DFT results

1. CrB-type scandium monosilicide (Cmcm): TPSS mean density of states in a window of roughly ±0.4 eV centred on EF 0.527 states/eV per atom
2. Ca2Au3Sn2 (C2/m), neutral vacant Ca site (next to 7 Au, 1 Ca and 6 Sn), 42-site supercell: DFT-r2SCAN average outward relaxation of the first-neighbor shell around the defect -0.089 Å, max. displacement of host atoms 0.941 Å
3. Sr3Al11 (Immm), neutral Al vacancy (5-fold site), 42-atom cell: DFT-r2SCAN mean density of states in a window of roughly ±0.4 eV centred on EF 0.377 states/eV per atom
4. Cs2Sr2AsSb (P4mm), neutral Sr-on-Cs antisite (14-fold site), 24-site supercell: DD-RSH-CAM highest spin magnetic moment among all atomic sites 0.043 μ_B
5. GeSc2Te4 (I-4m2): DFT-PBEsol formation energy per atom -0.82 eV/atom
6. BeCd2SeTe2 (I-4m2): MS0 mean atomic volume 28.5 Å3/atom
7. K2SnBr4 (100) surface (C2/m), 18.6 Å thick film: DFT-HSE06 calculated electronic band gap 3.20 eV
8. Ba2AuIn4Ge3 (C222), Ge-site Bi (4-fold site), sublattice concentration 1/9: DFT-HSE06 ΔE_sub -0.03 eV
9. chalcopyrite silver aluminum selenide (I-42d), Al-site Pb, sublattice concentration 1/10: BEEF-vdW (remark: doubtful: it includes the strain energy of another functional's geometry) ΔE_sub 2.02 eV
10. ordered Zr0.2Ti0.8Fe (110) surface (P4/mmm), 8.4 Å thick film: DFT-r2SCAN (remark: doubtful: the cells may be in different spin or electronic states, so their differences needn't come from the stated change) vacuum work function 4.44 eV
11. CrAl7 (Fm-3m), neutral Cr-on-Al antisite (next to 12 Al), 32-atom supercell, Al-rich conditions: DFT-HSE06 (remark: doubtful: it includes the strain energy of another functional's geometry) defect formation enthalpy ΔHf -0.01 eV
12. MgZn3Ag2F10 (Cm): DFT (LDA) (remark: doubtful) hole effective mass (harmonic mean over directions) 3.522 m0
13. ordered HfSe1.4Te0.6 (P3m1), Hf-site Sn (site 5 of 5), sublattice concentration 1/15: DFT (LDA) (remark: doubtful: it includes the strain energy of another functional's geometry) ΔE_sub 3.09 eV
14. Zr2MnRh (P4/mmm): DFT-r2SCAN formation energy per atom -0.45 eV/atom
15. Co3Si2 (P-6m2), neutral vacant Co site (next to 5 Co and 6 Si), 30-site supercell: DFT-r2SCAN (remark: doubtful: the cells may differ in a second way, such as a distortion that only some of them made, so their differences needn't come from the stated change) average outward relaxation of the first-neighbor shell around the defect -0.006 Å, max. displacement of host atoms 0.314 Å
16. Li2CdGe (Fm-3m): AM05 mean density of states in a window of roughly ±0.4 eV centred on EF 0.267 states/eV per atom